First-principles data

HfO₂ (amorphous, 6.7 surface F per nm²), surface Hf atom (bonded to 5 O and F, and to N of the adsorbate; 3.3 Å below the adsorbate-free surface's top heavy atom) beside intact adsorbed pyridine, surface coverage 0.84 nm⁻²; r2SCAN ΔSCF on r2SCAN+rVV10 geometries (remark: its lab check passed, but had no case like this; one small patch, and a learned potential made the glass; the surface is metastable, as it has a lower form; its calibration, in a metal, may not carry over; less sure for a transition metal in a compound); binding energy E_b of the hafnium 4f7/2 level with respect to the vacuum level of the surface without adsorbates (calibrated to one measured line): 22.56 eV